DFT results

We ran r²SCAN on PbMnF6 (Fm-3m) and found that its largest atomic moment is 2.47 μB, its magnetisation is 0.00 T and its lead of parallel spins over the best other order is -3 meV per magnetic atom.
We ran r²SCAN on gamma′-tetrairon nitride and found that its largest atomic moment is 3.12 μB, its magnetisation is 2.33 T, its size of the spin polarisation at Fermi level is 60 % and its lead of parallel spins over the best other order is 272 meV per magnetic atom. When it is measured, the ordered moment is 3 μB (for Fe, corner site) and the saturation magnetisation is 1.8 T (γ', 298 K).
When Co2RhCl6 (Pnnm) is calculated with r²SCAN, the magnetic moment is 0.00 μB/atom.
We ran r²SCAN on antiperovskite Co3ZnN and found that its calculated band gap is 0.00 eV.
We ran r²SCAN on AgMn2FeTe4 (P-4m2) and found that its formation energy is -0.27 eV/atom.
When BaCrSe3 (P2_1) is calculated with r²SCAN, the formation energy is -1.37 eV/atom.
We ran GGA-PBE on LiSc4Si3 (P-31m) and found that its formation energy is -0.63 eV/atom.
When Cu4TiSe4 (I-42m) is calculated with r2SCAN+rVV10, the volume is 19.4 Å³/atom.